tetragonal GaZn2Ag(110) surface (P4/mmm), 9.6-Å-thick slab | r2SCAN | surface energy 0.44 J/m2
orthorhombic Al2Ga6PNAs6 (Amm2) | GFN1-xTB (tight binding) | bulk modulus 62 GPa
tetragonal Ga2Co3V (P4/mmm) | HSE06 (remark: doubtful: it includes the strain energy of another functional's geometry) | formation energy 0.03 eV/atom
tetragonal Mg4SrGe3 (P4/mmm) | WC | volume 22.7 Å³/atom
monoclinic Nb4Ti(100) surface (C2/m), 20.2-Å-thick slab | optB88-vdW | density of states within about 0.2 eV of the Fermi level 1.489 states/eV per atom
Sr2MgZn, (110) film, about 14 Å thick (on the ordered crystal's own axes), with Ag for the outermost Zn | r2SCAN | work function 2.66 eV
monoclinic Sc4AsSbBi2 (P2/m), sulfur-on-antimony substitution, 1-in-4 replacement | BEEF-vdW | density of states within about 0.4 eV of the Fermi level 0.298 states/eV per atom
ZnRhHf2, (110)-cut slab, ~9 Å thick, outermost Rh replaced by Ir | r2SCAN | density of states within about 0.2 eV of the Fermi level 0.672 states/eV per atom
infinite-layer CuCaO2, indium-on-calcium substitution, 1-in-8 replacement | r2SCAN | lattice constant a 3.856 Å | lattice constant c 3.136 Å | mean distance from the doped site to its 8 nearest neighbours 2.373 Å | change in volume per atom -0.438 %
monoclinic ZnAl3Au2Sc3 (Cm) | HISS+SOC | calculated band gap 0.00 eV
orthorhombic Ga5Co2La(010) surface (Immm), 17.1-Å-thick slab | r2SCAN | mean distance to the nearest neighbour 2.426 Å | distance between the film's outermost nuclei 16.11 Å | shortest distance between two atoms 2.254 Å
Co8Ni (I4/mmm), neutral Ni-on-Co antisite (next to 11 Co and 1 Ni), 27-atom cell, Co-rich | HSE06 (remark: doubtful: it includes the strain energy of another functional's geometry) | formation energy 0.90 eV
monoclinic Cd5SSeTe3(010) surface (Cm), 6.7-Å-thick slab | HISS | calculated band gap 2.65 eV
monoclinic AlGaInAs3 (C2), neutral indium-on-gallium antisite (site 1 of 2), simulation box of 36 atoms | PBEsol | calculated widest gap near the Fermi level 0.538 eV | calculated gap between filled and empty levels 0.538 eV
trigonal AuPt2(0001) surface (P-3m1), 20.9-Å-thick slab | rVV10+SOC | work function 5.99 eV
tetragonal Al4CuCo2Ru (I4/mmm) | r2SCAN+rVV10 | formation energy -0.52 eV/atom